According to GGA-PBE, Ga5P4As in Imm2 has an average volume per atom of 21.4 Å^3/atom. At the PET-OMat-S (machine-learned potential) level, BiVTe4 in P2/m (remark: doubtful: it relaxed to a cell whose proportions differ from the given one's by over 8%) shows an average volume per atom of 31.1 Å^3/atom.